Calculated properties

Mg-doped GaN (10^17 cm⁻³) grown at 1150 °C with an anion share of 0.8
functional: VASP (PBEsol)
acceptor level above the valence band maximum: 0.218 eV

Cu2O, doped with 10^16 cm⁻³ Na, grown at 640 °C with anion share 0.8
functional: HSE06 with PBEsol spin-orbit and vibrational shifts
acceptor level above the valence band maximum: 0.145 eV

AlN grown in a hydrogen ambient (10^0 bar, 650 °C, anion share 1) with Mg at a doping level of 10^16.5 cm⁻³ and given a post-growth anneal at 650 °C
functional: HSE (33% exact exchange)
remark: hydrogen from H2 or its compound with the anion, whichever gives it the lower chemical potential
acceptor level above the valence band maximum: 0.908 eV

silicon–germanium containing 28% germanium and 10^19.91 gallium atoms/cm³, annealed at 300 °C following growth at 760 °C in a hydrogen ambient of 10^−1 bar
functional: HSE (25% exact exchange in Si, 33% in Ge)
acceptor level above the valence band maximum: 0.0397 eV

GaSb grown in a hydrogen ambient (10^−1 bar, 700 °C, anion share 0.75) with Zn at a doping level of 10^20 cm⁻³ and given a post-growth anneal at 400 °C
functional: HSE (33% exact exchange) with PBEsol spin-orbit shift
acceptor level above the valence band maximum: 0.0106 eV

BAs, doped with 10^18.8 cm⁻³ Be, grown at 865 °C with anion share 0.5
functional: HSE (25% exact exchange, 33% in cubic BN)
acceptor level above the valence band maximum: 0.0488 eV

germanium containing 10^20.37 gallium atoms per cm³ and grown at 900 °C
functional: our DFT code (r²SCAN)
acceptor level above the valence band maximum: 0.00847 eV

Ga2O3, doped with 10^16.7 cm⁻³ Mg, grown at 1000 °C with anion share 1 and 10^−2 bar of hydrogen, annealed at 700 °C
functional: VASP (PBEsol with hybrid band edges)
remark: hydrogen from H2 or its compound with the anion, whichever gives it the lower chemical potential
acceptor level above the valence band maximum: 1.14 eV

CuGaSe2, doped with 10^16.5 cm⁻³ K, grown at 350 °C with anion share 1 and copper share 1
functional: VASP (PBEsol)
acceptor level above the valence band maximum: 0.0408 eV
log10 of the number of compensating elementary charges per cm³: 16.83
supersaturation expressed as a chemical potential difference: 1.14 eV

WSe2 grown in a hydrogen ambient (10^0 bar, 1100 °C, anion share 0.6) with Nb at a doping level of 10^20.6 cm⁻³ and given a post-growth anneal at 700 °C
functional: HSE06 with charged-cell correction
acceptor level above the valence band maximum: 0.139 eV

GeO2 grown in a hydrogen ambient (10^0 bar, 950 °C, anion share 1) with Ga at a doping level of 10^15.1 cm⁻³ and given a post-growth anneal at 950 °C
functional: HSE (33% exact exchange) with charged-cell correction
remark: hydrogen from H2 or its compound with the anion, whichever gives it the lower chemical potential
acceptor level above the valence band maximum: 0.682 eV

aluminum-doped 4H-SiC with a doping concentration of 10^17.8 cm⁻³, grown at 1875 °C, an anion share of 1 and a hydrogen pressure of 10^−1.7 bar
functional: HSE06 with charged-cell correction
remark: hydrogen from H2 or its compound with the anion, whichever gives it the lower chemical potential
acceptor level above the valence band maximum: 0.213 eV